| formula | case | method | remark | result |
|---|---|---|---|---|
| AlN | C(N)–Si(Al) center, charge +1, spin 1/2, about Cs symmetry, nucleus: N with 4 Al at 1.87 to 1.93 Å, 3.07 Å from the atom with the most spin | r2SCAN on HSE06 geometries | - | quadrupolar coupling constant CQ for nitrogen-14 0.53 MHz; Voronoi spin population of the atom 0.069 electrons |
| GaN | Irᵢ, charge +2, spin 1/2, about Cs symmetry, nucleus: N with 1 Ir at 1.74 Å and 2 Ga at 1.90 to 2.12 Å, 1.74 Å from the atom with the most spin | DD-PBE0 on HSE06 geometries | this charge is never the stable one; the sign means little, as η is near 1 | quadrupolar coupling constant CQ for nitrogen-14 -2.63 MHz |
| β-N₄Si₃ | Al(Si)–Mg(Si) center, charge 0, spin 1/2, about C1 symmetry, nucleus: N with 2 Si at 1.63 to 1.66 Å and 1 Mg at 1.92 Å, 3.07 Å from the atom with the most spin | r2SCAN on HSE06 geometries | - | quadrupolar coupling constant CQ for nitrogen-14 1.29 MHz; Voronoi spin population of the atom 0.043 electrons |
| zinc-blende BN | S(N)–Hᵢ center, charge +1, spin 1/2, about Cs symmetry, nucleus: N with 4 B at 1.53 to 1.57 Å, 3.6 Å from the atom with the most spin, mean of 2 alike | r2SCAN on HSE06 geometries | this charge is never the stable one | quadrupolar coupling constant CQ for nitrogen-14 -0.28 MHz; Voronoi spin population of the atom 0.010 electrons |